Simulation summary

| Compound | Space group | Case | Functional | Result |
|---|---|---|---|---|
| BiSbTe3 | R3m, No. 160 | element: Sb | r²SCAN | average screening-induced shift of the antimony 3d5/2 level 0.29 eV |
| HfVSi | P4/nmm | (111) surface | r²SCAN | surface energy 2.4 J/m² |
| Ca5Ge3 | I4/mcm, No. 140 | (112) slab | RPBE | H adsorption energy (RPBE) -0.62 eV |
| cubic gallium monoarsenide | - | - | RPA on RPBE's orbitals, for optB86b-vdW's lowest face | E_surf (RPA) 0.91 J/m² |